Computed values

PBEsol predicts that Zr6C5 (C2/m) has a formation energy per atom of -0.9 eV atom⁻¹. PBEsol predicts that Y2ScInN4 (P2/m) (-1.5% biaxial strain in the (010) plane) (remark: doubtful) has a low-frequency dielectric constant of 59. WC gives monoclinic HfO2 (P21/c) a theoretical band gap Eg of 4.0 eV. Measurements on HfO2 (P21/c) find a band gap of 6.0 eV (monoclinic, approximate). r²SCAN gives TiNbCu4 (Amm2) (+1% (001) biaxial strain) an a-axis lattice constant of 4.413 Å, a unit cell dimension b of 8.243 Å, a cell length c of 4.487 Å, a volumetric mass density of 8.037 g cm⁻³, a ⟨dNN⟩ of 2.566 Å and a shortest Cu–neighbor distance in the first coordination shell of 2.538 Å. r²SCAN gives ordered Ga0.25Al0.75Sb (Amm2) a S-wave velocity of the polycrystalline material of 2.708 km/s and a Debye temperature from elastic wave velocities of 290.0 K. LDA predicts that cubic perovskite caesium calcium fluoride (+2% (001) biaxial strain) has a theoretical smallest direct gap of 6.404 eV. SevenNet-0 (machine-learned potential) predicts that LaYSc2O6 (P4/mmm) has a cell volume per atom of 13 Å³/atom. MACE-MPA-0 (machine-learned potential) gives In5GaAs6 (Cm) a formation energy per atom of -0.3 eV atom⁻¹. PBEsol predicts that half-Heusler ScPdSb has a volumetric mass density of 7.278 g cm⁻³, a ⟨dNN⟩ of 2.725 Å, an a-axis lattice constant of 6.293 Å and a mean distance d_avg of the 8 nearest atoms from the Pd site of 2.725 Å. PBE predicts that Na2Hf3Cl8 (R-3m) has a volumetric mass density of 4.871 g cm⁻³, a ⟨dNN⟩ of 2.633 Å, an a-axis lattice constant of 6.746 Å, a cell length c of 22.45 Å and a mean distance d_avg of the 6 nearest atoms from the Hf site of 2.608 Å. Stillinger-Weber (force field) predicts that Cd3HgZn2Se6 (P3m1) has a cell volume per atom of 26 Å³/atom. PBEsol gives Cd2InVO6 (C2/m) ([001] axis strained by +2%, remaining dimensions unchanged) a theoretical smallest direct gap of 1.163 eV.